Calculated properties

r2SCAN+rVV10 gives a bilayer of GaSe-type GaInS2 (S-In-Ga-S from the bottom) on SnSe2 sliding from AbC AccA to AbC BaaB stacking (stacking notation starts at the bottom, capitals mark anions, common in-plane lattice imposed on the layers) (remark: not checked against measurements) an interlayer binding energy (in AbC AccA stacking) of 15.45 meV/Å², a sliding barrier (out of AbC AccA stacking) of 16.91 meV per unit cell, a sliding barrier per area (out of AbC AccA stacking) of 1.382 meV/Å² and a sliding barrier (out of AbC BaaB stacking) of 11.12 meV per unit cell.

r2SCAN predicts that an O atom (neighbours Ga at 1.84 Å (which has 4 O), Ga at 1.86 Å (4 O), Ga at 1.89 Å (5 O)) in amorphous gallium zinc oxide with an atomic Ga:Zn ratio of 2:1 (defect-free, melt-quenched sample 3) (remark: not checked against measurements; a learned potential made the glass) has an initial-state O 1s binding-energy shift (relative to its element's mean in the defect-free film) of 0.25 eV.

harmonic transition-state theory on optB88-vdW//rev-vdW-DF2 predicts that splitting of Pt(CH3)2(CO)2* into co-products Pt(CH3)(CO)2* and CH3* on the (111) face of platinum (remark: the same calculation in rev-vdW-DF2 missed its lab check on barriers; a ligand is bound by another atom than usual) has a log10 of the backward rate constant in s⁻¹ (300 °C, per site at unit coverages) of 3.7.

transition-state theory on HSE06-D3(BJ)//r2SCAN+rVV10 gives the etch step (*CH2)SiF3 + HCl(g) → *CH3 + SiClF3(g) (HCl breaking the last Si-C back bond) on α-cristobalite SiO2(101) with 4.9 single silanols per nm² (1.63 nm² cell) (remark: r2SCAN+rVV10 missed its lab check on barriers) a log10 of the rate of crossing the barrier in s⁻¹ (from the gas at 1 Torr, per free site, 25 °C) of -27.0, a log10 of the rate of crossing the barrier in s⁻¹ (from the gas at 1 Torr, per free site, 250 °C) of -14.5, a log10 of the rate of crossing the barrier in s⁻¹ (from the gas at 1 Torr, per free site, 600 °C) of -7.8, a log10 of the rate constant of crossing the barrier in s⁻¹ (from the adsorbed state, 25 °C) of -24.5, a log10 of the rate constant of crossing the barrier in s⁻¹ (from the adsorbed state, 250 °C) of -9.0 and a log10 of the rate constant of crossing the barrier in s⁻¹ (from the adsorbed state, 600 °C) of -0.8.

DD-PBE0 on HSE06 geometries gives the (Sb_Ge–Vac_Ge) defect complex in diamond-cubic Ge (at the measured lattice, charge -1, spin 1, about C3v symmetry, nucleus: Ge with 4 Ge at 2.45 to 2.46 Å, 4.24 Å from the atom with the most spin, mean of 3 alike) (remark: the ground state is unsure; probably depends on the cell's size) a net spin on the atom (in its Voronoi cell) of 0.022 electrons.

HSE06 gives Ga replacing Si near the interface of Si3N4 on the polar Al0.25Ga0.75N surfaces (within amorphous Si3N4, 1.9 Å from interface 1 (Al0.25Ga0.75N (0001), metal face, against Si3N4), 4 N neighbours at the site) (remark: one site in one model; includes a wider rearrangement of the stack; involves a charge at which the stack's own anions bond to each other; the defect moves or rebonds away from this site; this method missed its lab check; includes rebonding) a mass-weighted displacement ΔQ between the charge states (+1/-1) of 21.7 amu^½ Å.

r2SCAN-D4//ωB97X-D3(BJ) gives gas-phase ligand exchange between WH2Cl4 and BH3 to form WH3Cl3 and BH2Cl (remark: not checked against measurements) a reaction enthalpy at 298 K of -49.0 kJ/mol.

PBEsol ΔSCF on r2SCAN+rVV10 geometries predicts that a C atom (in CH3; bonded to 3 H, and to 3 Ru of the surface; one of 3 alike) of the adsorbed product of the step AlMe2* → AlMe* + Me* (earlier: AlMe3 monomer dissociates at its bond to Me) on pristine Ru(0001) (surface coverage 0.99 nm⁻²) (remark: its lab check passed, but had no case like this; one Me had left the Al atom beforehand, which the equation doesn't show; the product may have lower forms) has a core-level C 1s binding energy (from the Fermi level, calibrated to one measured line) of 284.35 eV.

PBEsol gives H diffusion along the coincidence interface of Ru(0001) with TiN(001) (commensurate 16:11 interface supercell, rotated 4.3°, TiN strained 3.1%/-0.2%) (remark: the same calculation in r2SCAN missed its lab check; an idealized interface) an activation energy including any defect formation (along [2-1-10]) of 0.52 eV, an activation energy including any defect formation (along [01-10]) of 0.52 eV, an activation energy in the easiest direction minus the bulk's of -0.07 eV and an activation energy in the easiest direction minus the bulk's, plus the segregation energy of -0.21 eV.

HSE06 predicts that Mo on Al's site in Al2SbAs (P-4m2) (an ordered alloy) (remark: spin-orbit coupling matters here, and is left out; less sure for a partly filled d or f shell) has a transition level above valence band (+1/0) of 0.51 eV and a transition level below conduction band (+1/0) of 0.83 eV.

rev-vdW-DF2 gives one zirconium atom incorporated on the titanium sublattice of TiSi at 0.4 Å below the Si/Ti-terminated (210) face (axis convention b < c < a) (remark: this method missed its lab check on pure metals) a substitution energy (Zr taken from solid Zr, Ti returned to solid Ti) of -0.10 eV and a segregation energy (from the like site 5.1 Å deep, negative if this site is favored) of -0.07 eV.

optB88-vdW//rev-vdW-DF2 predicts that the splitting of surface-bound ScBr3 into surface-bound ScBr2 and Br on the Al/Sc-terminated (111) face of Al3Sc already carrying 3.4 CH3CH(CH2)CH3 adsorbates per square nanometer (lateral cell area: 1.16 nm²) (remark: the same calculation in rev-vdW-DF2 missed its lab check on clean surfaces' barriers; the layer rearranges into a higher form than its reference, and a lower one may exist; the barrier may be too high, as the path starts above the reactants' lowest state; the saddle has no imaginary mode on a rigid slab) has an activation barrier from the adsorbed reactant of 0.60 eV.

CCSD(T)//ωB97X-D3(BJ) predicts that the gas-phase abstraction Al(C2H5)3 + Cl → Al(CH3CH)(C2H5)2 + HCl has a reaction enthalpy at 298 K of -41.5 kJ/mol.

HSE06 on r2SCAN+rVV10 geometries gives sodium and aluminum co-doped zinc blende ZnO, 8.33 at.% Na and 8.33 at.% Al on the cation sublattice (fully relaxed Zn40Na4Al4O48 supercell, one special quasi-random structure) (remark: not checked against measurements) a highest filled level relative to the wurtzite phase's (aligned at the anions) of 0.04 eV and a lowest empty level relative to the wurtzite phase's (aligned at the anions) of -0.10 eV.

r2SCAN on HSE06 geometries predicts that the (Fe_Ga–Zr_Ga) defect complex in beta-Ga2O3 (charge +1, spin 5/2, on the Ga site with 6 O at a mean 2.00 Å and the Ga site with 6 O at a mean 2.00 Å, about C1 symmetry, nucleus: Zr with 6 O at 2.01 to 2.17 Å, part of the defect, 3.13 Å from the atom with the most spin) (remark: hardly checked against measurements for such a metal; the isotropic part is numerically unsure by about 3 MHz; the isotropic part lacks core polarization; in a test radical the isotropic part was over 25% off the all-electron value) has an isotropic ⁹¹Zr hyperfine coupling a of -1.36 MHz.

PW6B95-D3(BJ)//ωB97X-D3(BJ) predicts that gas-phase ligand exchange between Rh(CH2CHCH2)(CO)2 and SiCl(CH3)3 to form RhCl(CO)2 and Si(CH2CHCH2)(CH3)3 (remark: not checked against measurements) has a reaction enthalpy at 298 K of 138.2 kJ/mol.

transition-state theory with Eckart tunneling on ωB97M-V//ωB97X-D3(BJ) predicts that the gas-phase abstraction Ir(EtCp)(CO)2 + NH2 → Ir(cyclo[C(CH2CH2)CHCHCHCH])(CO)2 + NH3 (remark: not checked against measurements) has a log10 of the reaction probability per collision (100 °C, high-pressure limit) of -8.2, a log10 of the reaction probability per collision (200 °C, high-pressure limit) of -7.6, a log10 of the reaction probability per collision (300 °C, high-pressure limit) of -7.1 and a log10 of the reaction probability per collision (400 °C, high-pressure limit) of -6.8.

r2SCAN predicts that an O atom (bonded to 3 In and 1 Zn; 2.67 Å from the defect) at an O vacancy (charge 0; the missing O was bonded to 2 In, 1 Ga and 1 Zn; nearest metals In at 1.4 Å, Ga at 1.7 Å, In at 2.5 Å, Zn at 2.6 Å and In at 3.5 Å) in amorphous In-Ga-Zn oxide (In:Ga:Zn = 10:1:1) (remark: not checked against measurements; a learned potential made the glass; with the core hole its sign may differ) has an initial-state O 1s binding-energy shift (relative to its element's mean in the defect-free film) of 0.03 eV and an initial-state O 1s binding-energy shift (relative to the same atom without the defect) of 0.28 eV.

r2SCAN-D4/SMD//B3LYP-D4 predicts that water-induced Si–H scission in the Si model cluster Si(SiH3)3-H under aqueous conditions (+2 explicit H2O, pure H2O, direct, no adduct) (remark: this method missed its lab check) has a Gibbs energy of the reactant complex relative to the separated reactants (25 °C) of 24.3 kJ/mol, a Gibbs energy of the transition state relative to the separated reactants (Si-O forms, Si-H breaks and 3 H transfers, 25 °C) of 131.6 kJ/mol and a Gibbs energy of the product complex relative to the separated reactants (25 °C) of -24.8 kJ/mol.

HSE06 predicts that the (As_N–Li_Ga) defect complex in wurtzite GaN (charge -1, spin 1/2, about C3v symmetry, nucleus: Ga with 4 N at 1.96 to 1.97 Å, 3.49 Å from the atom with the most spin) (remark: the isotropic part lacks core polarization) has a principal ⁶⁹Ga hyperfine value (smallest in size) of -2.25 MHz, a principal ⁶⁹Ga hyperfine value (middle in size) of -3.15 MHz and a principal ⁶⁹Ga hyperfine value (largest in size) of -3.15 MHz.

LAK ΔSCF on r2SCAN geometries gives an O atom (of a hydroxyl; neighbours Ga at 1.91 Å (which has 4 O), Ga at 1.94 Å (5 O); H at 0.997 Å; 1.0 Å from the defect) at interstitial H (charge +1; as a hydroxyl; nearest metals Ga at 2.4 Å, Ga at 2.5 Å, Ga at 2.5 Å, Zn at 2.6 Å and In at 3.1 Å) in amorphous In-Ga-Zn-O (In:Ga:Zn = 1:3:2) (remark: a learned potential made the glass; without the cell's charged background, about 0.2 eV higher per unit of positive charge) a core-level O 1s binding-energy shift (relative to its element's mean in the defect-free film) of 2.12 eV.

r2SCAN-D4//ωB97X-D3(BJ) predicts that the gas-phase dissociation Ti(NMe2)3(O2CH) → Ti(NMe2)3 + O2CH (remark: not checked against measurements) has a bond dissociation energy at 0 K of 4.90 eV.

r2SCAN+rVV10 gives NiCp2 adsorbed on Ir(111), with a quarter layer of O in fcc hollows (2×2) (adsorbed as the whole molecule, 0.98 per square nanometre) (remark: partly dissociated, with a bond stretched by over 18%) a largest change in Ni-C bond length on adsorption of 1.528 Å.

HSE06 gives K_Y in rhombohedral YOF (using elemental reference phases for the atomic chemical potentials) (remark: a hybrid suits this metal reservoir poorly; not checked against measurements) a formation energy with Fermi level in mid gap of 6.50 eV, a most stable charge with Fermi level in mid gap of -2 e, a formation energy with Fermi level at valence band top (charge +1) of 8.46 eV, a formation energy with Fermi level at valence band top (charge 0) of 9.99 eV, a formation energy with Fermi level at valence band top (charge -1) of 11.53 eV and a formation energy with Fermi level at valence band top (charge -2) of 13.14 eV.